First-principles data

Formula & Symmetry & Method & Density of states within about 0.2 eV of the Fermi level [states/eV per atom] \\
\hline
ScHfSb & #129 & WC & 0.846 \\